DFT results

| Compound | Space group | System | Theory | Remark | Work function [eV] |
|---|---|---|---|---|---|
| YRuSn3(100) slab | I4mm, #107 | 9.3 Å thin film | r2SCAN+SOC | doubtful: the cells may differ in a second way, such as a distortion that only some of them made, so their differences needn't come from the stated change | 4.3 |
| TiWNi2Si2(010) slab | P21/m, #11 | 9.0 Å thin film | HISS | - | 4.7 |